Computed values

SiHF(ads) → SiF(ads) + H(ads) on CoSi2(110) with mixed Co/Si termination; optB88-vdW//rev-vdW-DF2 (remark: the same calculation in rev-vdW-DF2 missed its lab check); forward activation barrier from the adsorbed reactant: 0.31 eV